Computed values

crystal & space group & system & functional & calculated band-gap energy [eV] \\
\hline
FeSbO$_4$ & No. 65 & +2.4% strain applied along the [010] axis & DFT-HSE06 & 3.18 \\